## cerium-doped α-Ga2O3 (R-3c), 3.12% Ga-site substitution, 1.3×10²¹ cm⁻³, periodically repeated neutral dopants, lattice constants fixed at the undoped r2SCAN values, no SOC
DFT (r2SCAN) results
remark: not checked against measurements; dopant states pin the Fermi level, so the carrier count is an estimate; the valence band edge is ill-defined
mean energy of the lowest majority-spin Ce f level in the conduction band (above the valence band edge): 4.16 eV
bottom of the lowest majority-spin Ce f level in the conduction band (above the valence band edge): 4.14 eV
top of the lowest majority-spin Ce f level in the conduction band (above the valence band edge): 4.16 eV
filling of the lowest majority-spin Ce f level in the conduction band: 91 %
share on Ce of the lowest majority-spin Ce f level in the conduction band: 97 %